| Formula | System | Method | Remark | Result |
|---|---|---|---|---|
| free-standing (-101) slab of monoclinic (P21/c) HfO2 with 8 cation layers | 35 Å² surface cell, 1 O swapped for NH on each of the top and bottom faces | r²SCAN+rVV10 | not checked against measurements | surface stress f_xx (x along the 5.18 Å cell edge, tensile > 0) -1.86 N/m; surface stress in the in-plane direction orthogonal to the 5.18 Å edge of the surface cell (positive values tensile) 4.81 N/m; absolute shear surface stress along the 5.18 Å lattice vector 0.01 N/m |
| Ti4/Ta(110) | unreacted with the surface | RPBE | the same calculation in r2SCAN+rVV10 missed its lab check; its magnetic state differs between methods | energy of the heaped or upright form less the flat-lying form 2.42 eV |
| gaseous TeH(SiMe3) | name: hydrido(trimethylsilyl)tellurium | B2GP-PLYP-D3(BJ)//ωB97X-D3(BJ) | not checked against measurements | vertical IE 8.13 eV; adiabatic ionisation energy 7.89 eV |
| dehydrated amorphous SiO2 with strained, exposed Si sites and 1.4 free OH/nm² | surface O atom (bonded to H and Si, and to Al of the adsorbate; 0.3 Å below the adsorbate-free surface's top heavy atom) beside intact adsorbed AlCl3, coverage 0.69 × 10¹⁴ cm⁻² | r²SCAN ΔSCF on r²SCAN+rVV10 geometries | its lab check passed, but had no case like this; one small patch, and a learned potential made the glass; the surface is metastable, as it has a lower form; at best metastable, as a reacted form is lower | binding energy E_b of the oxygen 1s level with respect to the vacuum level of the surface without adsorbates (calibrated to one measured line) 540.44 eV; binding energy offset of the oxygen 1s photoemission peak from the substrate's own peak 2.27 eV; initial-state component of the O 1s binding energy shift with respect to the substrate line 1.85 eV; final-state component of the O 1s CLS (referenced to the substrate line) 0.42 eV |
| H interstitial in low-density amorphous InGaZnO4 (5.53 g/cm³) | S8 (168-atom structural model) | HSE06 + transition-state theory with r²SCAN prefactors | a learned potential made the glass; the activation energy is too high, to judge by measurements | E_a from an Arrhenius fit of the defect diffusivity over 100–400 °C, charge state +1 1.41 eV; log₁₀(D₀ / cm² s⁻¹) for charge state +1, 100–400 °C -0.8 |
| loss of CO from Mo(C4H6)(CO) to give Mo(C4H6) in the gas phase | ligand: butadiene | B2GP-PLYP-D3(BJ)//ωB97X-D3(BJ) | not checked against measurements; a ground state's spin is unsure | BDE at 0 K 2.39 eV |
| loss of SH from In(SH)2 to give In(SH) in the gas phase | - | CCSD(T)//ωB97X-D3(BJ) | not checked against measurements | BDE at 0 K 1.32 eV |
| Cl⁺ fragment ion production via e⁻ + HfHCl2 → HfHCl + Cl⁺ + 2e⁻ in the gas phase | - | B2GP-PLYP-D3(BJ)//ωB97X-D3(BJ) | not checked against measurements | thermodynamic threshold (T = 0 K) 18.33 eV |